When a H interstitial (H_i) in CsCl-type NiGa is calculated with r2SCAN, the binding energy for single-H insertion is -1.10 eV, the relaxation volume of one H interstitial is 4.0 Å^3 and the total magnetic moment of the cell with one extra H atom relative to the pristine cell is 0.00 μ_B.